Formula; Case; Method; Remark; Result
α-cristobalite SiO2(101) with 4.9 single silanols per nm²; "surface O atom (bonded to Si; accepting 2 H bonds from O; 0.4 Å below the adsorbate-free surface's top heavy atom) beside reacted 1,3-dimethylimidazol-2-ylidene (turned into C5H9N2 (with H from the slab, with no bond to the surface)), coverage 0.61 per nm²"; HSE06 ΔSCF on r2SCAN+rVV10 geometries; "its lab check passed, but had no case like this; other products may be lower"; "core-level O 1s binding energy (from the vacuum level of the adsorbate-free surface, calibrated to one measured line) 535.22 eV; core-level O 1s binding-energy shift (relative to the substrate's own line) -2.73 eV"
OH/H-terminated Si(100)-(2×1) (one of each per dimer, all OH on the same side of the dimer row); "surface O atom (bonded to H, and to Al of the adsorbate; 0.4 Å below the adsorbate-free surface's top heavy atom) beside reacted AlMe3 (split into C2H7AlO (with OH from the slab, on O) and CH3 (on Si)), θ = 0.85 nm⁻²"; PBEsol ΔSCF on r2SCAN+rVV10 geometries; "its lab check passed, but had no case like this; other products may be lower"; core-level O 1s binding energy (from the vacuum level of the adsorbate-free surface, calibrated to one measured line) 535.38 eV
a-HfO₂ functionalized with OH at 6.7 groups/nm²; "surface O atom (bonded to H and 2 Hf; 1.3 Å below the surface's top heavy atom; one of 5 alike)"; HSE06 ΔSCF on r2SCAN+rVV10 geometries; "its lab check passed, but had no case like this; one small patch, and a learned potential made the glass"; "core-level O 1s binding energy (from the vacuum level, calibrated to one measured line) 536.51 eV; core-level O 1s binding-energy shift (relative to the substrate's own line) 2.16 eV"
Ir(111)-(2×2) with 0.25 ML of O in fcc sites; "O atom (in C10H10Co2O4; bonded to C; O-C 1.15 Å; one of 2 alike) of reacted dicobalt hexacarbonyl tert-butylacetylene (split into C10H10Co2O4 (on Ir), CO (on Ir and O) and CO2 (with O from the slab, with no bond to the surface)), θ = 0.98 nm⁻²"; PBEsol ΔSCF on r2SCAN+rVV10 geometries; "its lab check passed, but had no case like this; other products may be lower"; core-level O 1s binding energy (from the Fermi level, calibrated to one measured line) 531.95 eV
(0001)-oriented α-Al₂O₃ with its surface hydroxylated to 15.3 bridging OH per nm²; "surface O atom (bonded to H and 2 Al, and to In of the adsorbate; donating 2 H bonds to O; level with the adsorbate-free surface's top heavy atom; one of 2 alike) beside intact adsorbed InCl3, θ = 0.73 nm⁻²"; PBEsol ΔSCF on r2SCAN+rVV10 geometries; its lab check passed, but had no case like this; "core-level O 1s binding energy (from the vacuum level of the adsorbate-free surface, calibrated to one measured line) 535.92 eV; core-level O 1s binding-energy shift (relative to the substrate's own line) 1.58 eV"
Ru(0001)-(2×2) with 0.25 ML of O in hcp sites; O atom (bonded to C, and to 2 Ru of the surface) of intact adsorbed butanal, θ = 0.99 nm⁻²; RPBE ΔSCF on r2SCAN+rVV10 geometries; its lab check passed, but had no case like this; core-level O 1s binding energy (from the Fermi level, calibrated to one measured line) 530.63 eV
bare NiAl (110) substrate; "O atom (in OH; bonded to H, and to 2 Al and Ni of the surface; one of 2 alike) of reacted H2O2 (split into 2 × OH (on Al and Ni)), θ = 1.08 nm⁻²"; PBEsol ΔSCF on r2SCAN+rVV10 geometries; "its lab check passed, but had no case like this; other products may be lower"; core-level O 1s binding energy (from the Fermi level, calibrated to one measured line) 532.68 eV
adsorbate-free Mo (110) facet; O atom (bonded to 3 Mo of the surface) of the adsorbed product of the step OMe* → O* + CH3* (earlier: OMe is adsorbed alone), θ = 0.89 nm⁻²; RPBE ΔSCF on r2SCAN+rVV10 geometries; the product may have lower forms; core-level O 1s binding energy (from the Fermi level, calibrated to one measured line) 530.34 eV
gaseous pivalic acid (tBuCOOH); O atom (bonded to C), isolated gas-phase molecule; RPBE ΔSCF on r2SCAN+rVV10 geometries; -; "core-level O 1s binding energy (from the vacuum level, calibrated to one measured line) 537.73 eV; core-level O 1s binding-energy shift (relative to O bonded to 2 H in gaseous H2O) -2.17 eV"
clean monoclinic ZrO₂(1̄11) surface; "surface O atom (bonded to 2 Zr, and to Si of the adsorbate; 0.1 Å above the adsorbate-free surface's top heavy atom) beside reacted SiHMe3 (split into C3H9Si (on O) and H (on Zr)), θ = 0.75 nm⁻²"; PBEsol ΔSCF on r2SCAN+rVV10 geometries; "its lab check passed, but had no case like this; other products may be lower"; "core-level O 1s binding energy (from the vacuum level of the adsorbate-free surface, calibrated to one measured line) 536.15 eV; core-level O 1s binding-energy shift (relative to the substrate's own line) 0.81 eV"
amorphous Al2O3 between Mo(110) electrodes with 6.2 more O per nm²; "O atom (bonded to 2 Al at 1.75 to 1.83 Å and 1 Mo at 2.17 Å; bonded to the added Mo; 3.7 Å into the amorphous Al2O3 from the electrode's outer plane) at Mo on Al's site (1.9 Å into the amorphous Al2O3 from the electrode's outer plane) in a stack"; PBEsol ΔSCF on r2SCAN geometries; "atoms' shifts narrowly missed their lab check; one small model of the interface; the stack has a lower, rebuilt form; includes a wider rearrangement of the stack; the oxide's binding energies are probably too high"; core-level O 1s binding energy (from the Fermi level, calibrated to one measured line) 530.81 eV
hydroxylated wurtzite ZnO(10-10), with 3.0 terminal OH, 3.0 bridging OH and 3.0 H2O per nm²; "surface O atom (bonded to H and Zn; accepting 2 H bonds from O; level with the surface's top heavy atom; one of 4 alike)"; PBEsol ΔSCF on r2SCAN+rVV10 geometries; -; "core-level O 1s binding energy (from the vacuum level, calibrated to one measured line) 536.18 eV; core-level O 1s binding-energy shift (relative to the substrate's own line) 1.14 eV"
monoclinic HfO2(010) between TiN(001) electrodes; "O atom (bonded to 3 Hf at 2.04 to 2.13 Å; 2.6 Å from the defect's centre; 4.3 Å into the monoclinic HfO2(010) from the electrode's outer plane) at F on O's site (2.1 Å into the monoclinic HfO2(010) from the electrode's outer plane) in a stack"; PBEsol ΔSCF on r2SCAN geometries; "atoms' shifts narrowly missed their lab check; one small model of the interface; the stack has a lower, rebuilt form; includes a wider rearrangement of the stack; atoms move off their sites; the oxide's binding energies are probably too high"; core-level O 1s binding energy (from the Fermi level, calibrated to one measured line) 531.50 eV
HfO₂/SiO₂ on strained Si₀.₇₅Ge₀.₂₅(001) lattice-matched in plane to Si; mean line of the regular O atoms inside the amorphous SiO2 on the channel's lower face in a stack; HSE06 ΔSCF; "one small model of the interface; the alloy is an ordered stand-in; includes this model's interface dipole"; core-level O 1s binding energy (from the valence band maximum of Si0.75Ge0.25, calibrated to one measured line) 532.28 eV
OH/4H-SiC(0001) (1 OH on every top-layer Si); "surface O atom (bonded to H and Si, and to Hf of the adsorbate; donating an H bond to O; level with the adsorbate-free surface's top heavy atom; one of 3 alike) beside intact adsorbed HfBr4, θ = 1.02 nm⁻²"; PBEsol ΔSCF on r2SCAN+rVV10 geometries; "its lab check passed, but had no case like this; an idealized termination"; core-level O 1s binding energy (from the vacuum level of the adsorbate-free surface, calibrated to one measured line) 537.20 eV
a-InGaZnO₄ functionalized with OH at 6.9 groups/nm²; O atom (bonded to C, and to Ga of the surface) of intact adsorbed CO2, θ = 0.86 nm⁻²; r2SCAN ΔSCF on r2SCAN+rVV10 geometries; "its lab check passed, but had no case like this; one small patch, and a learned potential made the glass; the surface is metastable, as it has a lower form; at best metastable, as a reacted form is lower; a bond of the surface opens"; "core-level O 1s binding energy (from the vacuum level of the adsorbate-free surface, calibrated to one measured line) 536.75 eV; core-level O 1s binding-energy shift (relative to the substrate's own line) 2.20 eV; initial-state part of the O 1s shift (relative to the substrate's own line) 0.72 eV; final-state (screening) part of the O 1s shift (relative to the substrate's own line) 1.48 eV"